adsorbed bismuth cluster of 6 atoms on clean distorted cubic TaN(100), lowest-energy structure found, unreacted with the surface / r²SCAN+rVV10 (remark: this method missed its lab check; a larger cell may hold a lower, longer shape; the slab's magnetism may be an artefact; a soft, vacancy-free slab, unlike the real crystal) / energy gain per atom on clustering of isolated adatoms (positive if clustering is favourable): 0.38 eV / E$_{detach}$ (one atom to an isolated adatom): 0.58 eV / per-atom atomisation energy of the adsorbed cluster into gas-phase atoms, leaving the clean slab: 3.07 eV / E_4 + E_2 − E$_N$ (adsorbed clusters, N the total number of atoms): 0.13 eV / E_3 + E_3 − E$_N$ (adsorbed clusters, N the total number of atoms): 0.10 eV